Computed values

amorphous InGaZnO4 of low density (5.24 g/cm³), O atom (bonded to 2 Ga and 1 Zn at 1.83 to 1.96 Å), defect-free, quenched sample 7; LAK on r²SCAN geometries (remark: such values missed their lab check; a learned potential made the glass); quadrupole coupling C_Q of ¹⁷O: 4.59 MHz
β-Si₃N₄(0001) surface with 6.0 NH₂ and 6.0 NH groups per nm², C atom (in C5HF6O2, which has no bond to the surface; bonded to O and 2 C; one of 2 alike) of reacted hexafluoroacetylacetone (enol) (split into C5HF6O2 (with no bond to the surface) and H (on N)), 0.67 nm⁻² coverage; r²SCAN on r²SCAN+rVV10 geometries (remark: other products may be lower; less sure, as electrons probably drifted into a level that the hole pulls down); Bader charge of C (with the core hole, counting its charge): -0.19 e; adsorbate's gain of Bader electrons with the core hole (which overstates the charge transfer): 0.10
CHCHCHC adsorbed on the (110) facet of Mo₃Si with Si as the terminating layer; rev-vdW-DF2; shortest bond from adsorbate C to surface Si: 1.86 Å; shortest bond from adsorbate C to surface Mo: 2.15 Å; longest C-C bond length within the adsorbate: 1.44 Å; C-H bond length within the adsorbate: 1.10 Å
the gas-phase dissociative ionization e⁻ + SnH2(NH2) → SnH2⁺ (as loosely held pieces) + NH2 + 2 e⁻; ωB97M-V//ωB97X-D3(BJ) (remark: not checked against measurements); thermochemical threshold energy at 0 K: 9.80 eV
clean Ru(0001), surface Ru atom (bonded to 9 Ru, and to N of the adsorbate; 0.1 Å above the adsorbate-free surface's top heavy atom; one of 2 alike) beside intact adsorbed Hf(NMe2)4, 0.99 nm⁻² coverage; r²SCAN+rVV10; shortest bond length Ru-Ru: 2.63 Å; longest bond length Ru-Ru: 2.88 Å; bond length Ru-N (to the adsorbate): 2.22 Å
the reaction PH2* → PH* + H* on Ni/Si-terminated NiSi(111); optB88-vdW//rev-vdW-DF2 (remark: not checked against measurements); reaction energy (each species adsorbed separately): -0.46 eV
gas-phase dissociation GeMe3(iPr)⁺ → GeMe2(iPr) + CH3⁺; ωB97M-V//ωB97X-D3(BJ) (remark: not checked against measurements); dissociation energy at 0 K: 5.00 eV
aqueous cleavage of the Hf-O bond of Hf(OH)3-OTi(OH)3 (a cluster model of doped or mixed HfO2) by H3PO4, explicit solvation by 3 further H2O, 1 mol dm⁻³ etchant, mechanism in which the metal first coordinates the new ligand; ωB97M-V/C-PCM//B3LYP-D4 (remark: this method missed its lab check; includes the metal's uptake of water; the metal may hold too few waters; forms with a further bridge, which can be much lower, were left out); Gibbs energy of the product complex relative to the separated reactants (25 °C): -98.5 kJ/mol